First-principles data

Compound & Symmetry & System & Method & Remark & Pd local moment for q = -3 (PAW sphere) [Bohr magnetons] \\
\hline
monoclinic zirconium(IV) oxide & P2$_{1}$/c, no. 14 & Pd substitutional on Zr & DFT-r2SCAN & the spin is unsure & 0.73 \\